crystal  symmetry  case  theory  remark  result
zinc-blende GaAs  F4̄3m, No. 216  O interstitial defect (Oᵢ), q = 0, point group C1  HSE06 at r2SCAN's lattice  -  O–As bond length at the defect (64-site supercell, single k-point) 1.754 Å
a-Ga₂O₃  -  O atom (bonded to 3 Ga; 2.54 Å from the defect) at an O vacancy holding one H (charge -1; as H on metal; the missing O was bonded to 3 Ga; nearest metals Ga at 1.3 Å, Ga at 1.8 Å, Ga at 2.5 Å, Ga at 3.0 Å and Ga at 3.1 Å)  HSE06 on r2SCAN geometries  such values missed their lab check; a learned potential made the glass; metals trap two of the electrons, and in HSE06 such forms are almost never as stable as charge +1  ¹⁷O C_Q 6.71 MHz